DFT results

clean Ge(111)-2x2, adatom model, reaction H2Se(g) → SeH* + H* (dissociative adsorption; SeH goes to the Ge adatom and H to the Ge rest atom) at an adatom and the nearest rest atom (bare Ge and bare Ge), 1.66 nm² cell | rev-vdW-DF2//r2SCAN+rVV10 (remark: r2SCAN+rVV10 missed its lab check on barriers) | activation barrier (from the adsorbed state) 0.08 eV | transition-state energy (relative to the separated reactants) -0.23 eV | reverse barrier 0.81 eV | overall barrier (largest rise from any state to a later one) 0.08 eV
Al_Si near the Si3N4/Al0.25Ga0.75N polar-face interfaces, 2.6 Å into the amorphous Si3N4 from interface 1, the metal face, (0001), of Al0.25Ga0.75N against Si3N4, at a site bonded to 4 N | TASK (remark: one site in one model; involves a charge at which the stack's own anions bond to each other; the defect moves or rebonds away from this site; not converged with the cell's size; the same calculation in HSE06 missed its lab check) | effective correlation energy U (charge +1) -0.27 eV | effective correlation energy U (charge 0) 0.12 eV